With PBE+D3(BJ), we obtain for a two-dimensional (2D) nanosheet of ordered Bi₂Se₀.₅Te₂.₅ (Pm) (1 layer) an energy of formation of -0.16 eV/atom.

Calculations on BiNbSe4 (Pmn21) with DFT (LDA) (remark: doubtful: it includes the strain energy of another functional's geometry) yield an energy of formation of -0.48 eV/atom.

With PBE+D3(BJ), we obtain for ordered W₀.₅Mo₀.₅O₂ (Cm) an energy of formation of -1.90 eV/atom.

Calculations on TiNbRu4Al2 (R-3m) with DFT-PBE (remark: doubtful: it includes the strain energy of another functional's geometry) yield an energy of formation of -0.70 eV/atom.

With MACE-MPA-0+D3(BJ) (machine-learned potential), we obtain for InGa₂Al₃As₄P₂ (P1) an energy of formation of -0.38 eV/atom.

With DFT-PBEsol, we obtain for ZrPtS₄ (zirconium platinum sulfide) (Imma) (remark: doubtful: it includes the strain energy of another functional's geometry) an energy of formation of -0.88 eV/atom.

Calculations on Pb₂HfZrO₆ (lead hafnium zirconium oxide) (Imm2) with DFT-PBEsol yield an energy of formation of -2.61 eV/atom.

With DFT-PBEsol, we obtain for barium metaniobate (BaNb₂O₆) (P3̄1m) an energy of formation of -3.11 eV/atom.

With DFT (LDA), we obtain for W₂Mo₂S₅Se₃ (Cm) (remark: doubtful: it includes the strain energy of another functional's geometry) an energy of formation of -0.90 eV/atom.

Calculations on a sheet of Sn2GeTe5Se with PET-MAD-S 1.6 (machine-learned potential) yield an energy of formation of -0.04 eV/atom.

Calculations on Al5GaSb2As4 (P3m1) with optB88-vdW (remark: doubtful: it includes the strain energy of another functional's geometry) yield an energy of formation of -0.41 eV/atom.

Calculations on Cd₆S₃Te₂Se (P31m) with PET-OMat-S (machine-learned potential) yield an energy of formation of -0.55 eV/atom.

Calculations on SnSi₂ (tin silicide) (Cm) with DFT-r2SCAN yield an energy of formation of 0.15 eV/atom.

With DFT (LDA), we obtain for Sc₂Ni₂SnTe (scandium nickel tin telluride) (R3m) (remark: doubtful: it includes the strain energy of another functional's geometry) an energy of formation of -0.84 eV/atom.

Calculations on Mg2Y4Ge3Sb (Amm2) with PET-MAD-S 1.6 (machine-learned potential) yield an energy of formation of -0.88 eV/atom.

With DFT-r2SCAN, we obtain for intermetallic NbMoCo₄ (F4̄3m) an energy of formation of 0.13 eV/atom.

Calculations on TaWMo2S8 (Cm) with r2SCAN+D3(BJ) yield an energy of formation of -1.09 eV/atom.

As measured, Ti2O3 (R-3c) has a formation enthalpy of -1520 kJ/mol (298 K). With DFT-PBEsol, we obtain for tistarite (titanium(III) oxide) an energy of formation of -3.02 eV/atom.

With SevenNet-0+D3(BJ) (machine-learned potential), we obtain for SrHfTa₂O₈ (strontium hafnium tantalum oxide) (Cm) an energy of formation of -3.10 eV/atom.

Calculations on scandium tantalate (ScTaO₄) (C2/m) with rSCAN (remark: doubtful: it includes the strain energy of another functional's geometry) yield an energy of formation of -3.50 eV/atom.

With MACE-MPA-0 (machine-learned potential), we obtain for BaPbLaPO₆ (F4̄3m) an energy of formation of -2.46 eV/atom.

With DFT-PBEsol, we obtain for InGaAl2P3N (Pm) (remark: doubtful: it includes the strain energy of another functional's geometry) an energy of formation of -0.39 eV/atom.

Calculations on a two-dimensional (2D) nanosheet of niobium diselenide (NbSe₂) (P6₃/mmc) (1 layer) with DFT-r2SCAN (remark: doubtful: it includes the strain energy of another functional's geometry) yield an energy of formation of -0.96 eV/atom.

With PET-OMAD-S (machine-learned potential), we obtain for Hg₂Al₃InSe₈ (mercury aluminum indium selenide) (C2) an energy of formation of -0.61 eV/atom.

Calculations on GaSc₂AlB₂N₆ (Cm) with PET-OMAD-S+D3(BJ) (machine-learned potential) yield an energy of formation of -1.17 eV/atom.

With optB88-vdW, we obtain for PbGeSe₂ (P2₁/m) (remark: doubtful: it includes the strain energy of another functional's geometry) an energy of formation of -0.39 eV/atom.

With PW91, we obtain for Y₂HfZrO₇ (yttrium hafnium zirconium oxide) (Imma) (remark: doubtful: it includes the strain energy of another functional's geometry) an energy of formation of -3.62 eV/atom.

Measurements on WS2 (C7, P63/mmc) find a formation enthalpy of -259.4 kJ/mol (298.15 K). Calculations on rhombohedral tungsten disulfide with optB88-vdW yield an energy of formation of -1.04 eV/atom.

Calculations on BaSe2 (C2/c) with PET-MAD-S 1.6 (machine-learned potential) yield an energy of formation of -1.64 eV/atom.

With PW91, we obtain for orthorhombic magnesium germanium nitride (Pna2₁) (remark: doubtful: it includes the strain energy of another functional's geometry) an energy of formation of -0.69 eV/atom.

Calculations on NbWTi2O8 (Pm) with DFT-PBE (remark: doubtful: it includes the strain energy of another functional's geometry) yield an energy of formation of -2.58 eV/atom.

Calculations on LaY (R3m) with DFT-PBE yield an energy of formation of 0.00 eV/atom.